Task: estimate the r2SCAN with HSE06 band edges result for a native S interstitial in HoCuS$_{2}$ in Pnma (remark: further charges may be stable; 4f levels left out).
Answer: trap level E$_{t}$ − E$_{v}$ (0/2−) 1.73 eV and trap depth E$_{c}$ − E$_{t}$ (0/2−) 0.90 eV